[rev-vdW-DF2] SnInLa2 in No. 123: calculated band gap = 0.00 eV
[HISS+SOC] AlGa6InN8 in No. 111: calculated band gap = 3.58 eV
[PBEsol] GaB4As2P2Sb in No. 1: calculated band gap = 0.81 eV
[r2SCAN] InRbS2 in No. 166: calculated band gap = 2.37 eV
[N12-SX] BeLiP in No. 194: calculated band gap = 0.00 eV
[DD-PBE0] Zn3Cd2S2Se3 in No. 44, uniaxial strain ∥ [010]: -0.75%: calculated band gap = 2.06 eV
[HSE06] AlGaAsSb in No. 25, -0.5% biaxial strain parallel to (001): calculated band gap = 0.83 eV
[r²SCAN50] KCsSeS in No. 156: calculated band gap = 4.62 eV